We ran optB88-vdW on tetragonal Pt3Mo (P4/mmm) and found that its mean density of states in a window of roughly ±0.4 eV centred on EF is 0.827 states/eV per atom.
We ran HSE on a neutral interstitial O atom in cubic PtFeSc2 (Fm-3m) (pure-element reservoirs, 32-atom supercell) (remark: doubtful: it includes the strain energy of another functional's geometry) and found that its energy of formation is -5.77 eV.
When the (100) surface of UPS (P4/nmm) (11.1 Å film) is calculated with LDA+SOC, the magnetization M is 0.30 μ_B/atom.
When Sc incorporated on the Pb sublattice in trigonal Ga3Pb3Ge2SbO14 (P321) (1 out of 6) is calculated with r2SCAN+rVV10, the calculated largest eigenvalue gap in the neighborhood of the Fermi level is 3.263 eV and the calculated gap between the highest occupied and lowest unoccupied levels is 0.000 eV.